Simulation summary

crystal & space group & system & theory & remark & result \\
\hline
reaction RhCp(CO)2(g) + 23/6 O3(g) → Rh(s) + 2/3 CpH(g) + 5/3 CO2(g) + 2 CO(g) + 23/6 O2(g) + 1/2 H2O(g) & - & - & optB88-vdW//rev-vdW-DF2 & this method missed its lab check, putting depositions too far uphill & reaction energy without zero-point or thermal corrections -11.98 eV; Δ_rG at 200 °C, p_i = 1 bar for every gas -14.61 eV; Δ_rG at 300 °C, p_i = 1 bar for every gas -15.15 eV; Δ_rG at 400 °C, p_i = 1 bar for every gas -15.68 eV \\
niobium arsenide & #109 & - & PBEsol on rescaled r2SCAN geometries & not checked against measurements & bulk ballistic G/A along [11̄0] (T = 300 K) 0.0615 ×10¹⁵ S/m² \\
Hf(HBr)(NH)Br on the Hf/N-terminated (100) surface of HfN & - & - & RPBE//rev-vdW-DF2 & the same calculation in rev-vdW-DF2 missed its lab check; the program warned about an electronic state & formation energy relative to Hf(s), HBr(g), NH₃(g) and H₂(g) -2.58 eV \\
hydroxylated monoclinic HfO₂(1̄11) surface (2.3 terminal OH/nm², 2.3 bridging OH/nm²) & - & C atom (in C7H9Ru; bonded to 3 H and C) of the adsorbed product of the step O-H* + Ru(EtCp)2 → O-Ru(EtCp)* + EtCpH, at a coverage of 0.76/nm² & r2SCAN ΔSCF on r2SCAN+rVV10 geometries & not checked against measurements; the product may have lower forms & core-level C 1s binding-energy shift (relative to C bonded to 3 H and C in gaseous Ru(EtCp)2) -0.46 eV; initial-state part of the C 1s shift (relative to C bonded to 3 H and C in gaseous Ru(EtCp)2) 0.37 eV; final-state (screening) part of the C 1s shift (relative to C bonded to 3 H and C in gaseous Ru(EtCp)2) -0.83 eV \\